compound, space group, theory, V/N [Å3/atom]
Fe4Co2NiIr, P4mm, r2SCAN meta-GGA, 12.0